{"formula": "CSi3", "sg": "P3m1", "xc": "PBE", "cell volume per atom [Å3/atom]": 14.9}
{"formula": "Sn3Sb", "sg": "Pmmm", "xc": "LDA", "E_f [eV atom⁻¹]": 0.06}
{"formula": "LuYLa2O6", "sg": "Pm", "case": "-1.5% uniaxial deformation along [100]", "xc": "PBE", "calculated minimum direct band gap [eV]": 4.117}
{"formula": "Co3Ni3Cu2", "sg": "Pmm2", "case": "+1% biaxial strain in the (100) plane", "xc": "PBEsol", "cell volume per atom [Å3/atom]": 10.8}